First-principles data

SevenNet-l3i5 (machine-learned potential) run on GaCo₂Sr₂Ge [P4mm] finished: elastic constant C44 = 16.00 GPa, ν (Hill average) = 0.312, longitudinal acoustic velocity (polycrystalline average) = 3.782 km s⁻¹, transverse acoustic velocity vT in polycrystalline form = 1.975 km s⁻¹, elastic Debye temperature θD = 229.4 K
PET-OMAD-S (machine-learned potential) run on Cs2TaNbO6 [R3m] finished: lowest zone-centre optic mode frequency (negative when imaginary) = 119.5 1/cm
evGW@r2SCAN run on AlLaBr₆ [Fm-3m] finished: calculated energy band gap = 5.76 eV
PBEsol run on CuNiTe [F-43m], at 10 GPa finished: electronic DOS in a window of about ±0.2 eV centered on the Fermi energy = 0.448 states/eV per atom, average electron speed at the Fermi level = 6.790 10⁵ m/s